- La₁₂Cu₅Sn [Immm, No. 71]: r2SCAN meta-GGA volume 29.9 Å^3/atom
- SrCu2Se2 [P-3m1]: r2SCAN meta-GGA volume 21.0 Å^3/atom
- Fe₃Ni₂ [Pmna, No. 53]: r2SCAN meta-GGA volume 11.4 Å^3/atom
- HfZr₁₄Ti [Amm2, No. 38]: r2SCAN meta-GGA volume 23.0 Å^3/atom